Task: estimate the r²SCAN result for a Ga atom (bonded to 5 O; 3.92 Å from the defect) (the higher in coupling of 2 such) at interstitial H (charge -1; as H on metal; nearest metals Ga at 1.7 Å, Zn at 1.9 Å, Ga at 2.4 Å, Ga at 2.6 Å and Ga at 3.2 Å) in a-InGaZnO₄ (cooling rate 3 K/ps) (remark: such values missed their lab check; a learned potential made the glass; usually not the lowest form at this charge).
Answer: ⁷¹Ga NMR quadrupolar coupling parameter C_Q 7.6 MHz and EFG asymmetry parameter η 0.73